{"formula": "CdSnPAs", "sg": "No. 24", "case": "germanium replacing arsenic, 1/10 substitution", "xc": "r²SCAN", "ΔE_sub [eV]": 1.31}
{"formula": "Ba2ZrSnO6", "sg": "I4/mmm", "case": "F substituting for O, 1 in 18", "xc": "r²SCAN", "ΔE_sub [eV]": 1.30}
{"formula": "Ag2Ga2SSe3", "sg": "No. 5", "case": "germanium replacing gallium, 1/8 substitution", "xc": "HSE06", "remark": "doubtful: it includes the strain energy of another functional's geometry", "ΔE_sub [eV]": 2.12}
{"formula": "Fe7CoB4", "sg": "No. 38", "case": "chromium replacing iron (site 2 of 5), 1/21 substitution", "xc": "BEEF-vdW", "remark": "doubtful: it includes the strain energy of another functional's geometry", "ΔE_sub [eV]": 0.22}
{"formula": "D022 TaAl3", "case": "sodium replacing tantalum, 1/9 substitution", "xc": "r2SCAN-L", "remark": "doubtful: it includes the strain energy of another functional's geometry", "ΔE_sub [eV]": 2.46}
{"formula": "Ga5AlP4As2", "sg": "No. 6", "case": "antimony replacing phosphorus (site 1 of 4), 1/8 substitution", "xc": "r2SCAN+D3(BJ)", "ΔE_sub [eV]": 1.07}
{"formula": "PtAg2Cu3", "sg": "Pmmm", "case": "Li substituting for Ag, 1 in 12", "xc": "r2SCAN+D3(BJ)", "ΔE_sub [eV]": -0.90}
{"formula": "CaPt4Al6", "sg": "No. 187", "case": "mercury replacing aluminum (5-fold site), 1/18 substitution", "xc": "TM", "remark": "doubtful: it includes the strain energy of another functional's geometry", "ΔE_sub [eV]": 1.67}